DFT-r2SCAN predicts that SrZn₂GaPb (space group Fmm2) has an atomic volume of 23 A^3/atom.

vdW-DF predicts that Pb substituting for Pt (site 2 of 2) in Pt3CuAl8 (space group C2/m) (1 in 9) (remark: doubtful: it includes the strain energy of another functional's geometry) has an energy of substitution of 3.4 eV.

MACE-MPA-0 (machine-learned potential) predicts that NaGe₆ (space group Cmcm) has a Debye temperature from elastic constants of 256.2 K.

r2SCAN+rVV10 gives a 2D slab of tungstyl chloride (space group Cc) (3-layer slab) an electron affinity (EA) of 5.9 eV.

AM05 gives ScCu₂Zn₁₀ (space group P-1) a density of states N(E) averaged over approximately EF ± 0.4 eV of 0.348 states/eV per atom.

r2SCAN+SOC gives a Ti_{Nb} center (next to 4 Ge, 4 Nb, 4 Ni and 1 Si) in Nb₂Ni₂GeSi (space group P4mm) (1-in-8 replacement) an energy of substitution of -0.3 eV.

r2SCAN+SOC predicts that LaYPdCu (110) (space group F-43m) (10.0 Å thick layer) has an electron work function of 2.8 eV.

DFT-PBEsol predicts that a V_{U} (q = 0) center in rubidium monouranate (space group I4/mmm) (35-atom supercell, referenced to the pure elements) has a defect formation energy of 20.5 eV.